## YLaBC2 (I4mm), V_La^{×} center, 25-atom cell
optB88-vdW results
density of states within about 0.4 eV of the Fermi level: 0.262 states/eV per atom

## Sc5Si3 (P63/mcm), Bi_Sc center (8-fold site), 5% Bi
GGA-PBEsol results
density of states within about 0.4 eV of the Fermi level: 0.703 states/eV per atom